{"compound": "HfSe3 (hafnium triselenide)", "space_group": "#11", "system": "Cd_Se (site 2 of 3), site fraction 1/24", "method": "HSE06+D3(BJ)", "calculated energy separation between the highest filled and lowest empty states [eV]": 0.000}
{"compound": "MgCd3HgTe5", "space_group": "#8", "method": "WC", "hole effective mass (harmonic mean over directions) [m₀]": 0.139}
{"compound": "ScAuZn", "space_group": "#189", "method": "DFT (PBEsol)", "atomic volume [Å³/atom]": 17.5}
{"compound": "TaCu5", "space_group": "#123", "system": "(101) surface plane, slab thickness = 5.2 Å", "method": "DFT (PBEsol)", "surface energy σ [J/m²]": 2.16}
{"compound": "MgHgTe2", "space_group": "#156", "system": "Li_Mg, site fraction 1/9", "method": "DFT (r2SCAN)", "lattice parameter a [Å]": 4.588, "lattice parameter c [Å]": 7.540, "average distance from the dopant site to its 4 nearest neighbors [Å]": 2.743, "change in average atomic volume [%]": -0.816}
{"compound": "MnNiN2", "space_group": "#122", "system": "(110) surface plane, slab thickness = 9.0 Å", "method": "DFT (PBEsol)", "N(E) within ~0.2 eV of E_F [states/eV per atom]": 0.669}
{"compound": "PdAl2", "space_group": "#225", "system": "Pb_Al, with 3.12% lead", "method": "DFT (PBEsol)", "remark": "doubtful", "N(E) within ~0.4 eV of E_F [states/eV per atom]": 0.333}
{"compound": "ScTiSi", "space_group": "#129", "system": "(001) surface plane, slab thickness = 21.5 Å", "method": "DFT (r2SCAN)", "WF [eV]": 3.13}